First-principles data

Cd5(BO3)3Cl [Cm] by r2SCAN -> elastic constant (C11) 180 GPa, elastic constant (C12) 77.3 GPa, elastic constant (C13) 103 GPa, elastic constant (C22) 139 GPa, elastic constant (C23) 89.3 GPa, elastic constant (C33) 149 GPa
orthorhombic PbCsBr2Cl [Cmcm] by r2SCAN+rVV10 -> mean Bader charge (Cs) 0.85 e, mean Bader charge (Pb) 1.25 e, mean Bader charge (Br) -0.68 e, mean Bader charge (Cl) -0.73 e
monoclinic V3O5F [Pm] by r2SCAN+U -> elastic constant (C46) -2.7 GPa
triclinic Se2S [P1] by r2SCAN+rVV10 -> elastic constant (C24) -0.8 GPa, elastic constant (C25) 1.5 GPa, elastic constant (C26) 2.0 GPa, elastic constant (C34) -0.3 GPa, elastic constant (C35) -0.9 GPa, elastic constant (C36) 2.0 GPa